Simulation summary

V2MgLuO6 (P1) was studied in r2SCAN+U, where its min(E_non-FM) − EFM equals 5 meV per magnetic atom.
Within r²SCAN, TaEuO4 (I41/a) (remark: the magnetic order is undecided) is found to have a min(E_non-FM) − EFM of 0.0 meV per magnetic atom.
Fe2Mn5S8 (P-42m) was studied in r²SCAN, where its min(E_non-FM) − EFM equals -310 meV per magnetic atom.
Mn2ZnGeN4 (I-42m) was studied in r²SCAN, where its min(E_non-FM) − EFM equals 14 meV per magnetic atom.
Within r²SCAN, Fe2MnLi2O5 (P1) is found to have a min(E_non-FM) − EFM of -395 meV per magnetic atom.
Within r2SCAN+U, Fe3Li4F12 (P1) is found to have a min(E_non-FM) − EFM of -35 meV per magnetic atom.
Within r2SCAN+rVV10, Mn3Tl4Se5 (Cm) is found to have a min(E_non-FM) − EFM of -211 meV per magnetic atom.
Within r2SCAN+U, CrMn2Cl6 (Pnnm) is found to have a min(E_non-FM) − EFM of -23 meV per magnetic atom.